Calculated properties

Crystal & System & Functional & Minimum Si-Cl distance from the central atom to a ligand [Å] & Longest center-to-ligand Si-Cl distance [Å] & Minimum Si-N distance from the central atom to a ligand [Å] & Longest center-to-ligand Si-N distance [Å] & Intrinsic atomic orbital charge on the central Si [e] & q(Si) of the central atom from Bader analysis [e] \\
\hline
gaseous SiCl3(Me-amd) & Me-amd: N,N'-dimethylacetamidinato & PBE0-D3(BJ) & 2.073 & 2.117 & 1.795 & 1.955 & 1.22 & 3.02 \\